Calculated properties

Zn5S2Se2Te (space group I-4m2), +1% uniaxial strain along [001] by DFT-PBEsol => softest optical mode frequency at q = 0 (negative if unstable) 43.83 1/cm